Calculations on Lu2TaPO8 in Cm with DFT-PBEsol yield a calculated band-gap energy of 2.85 eV.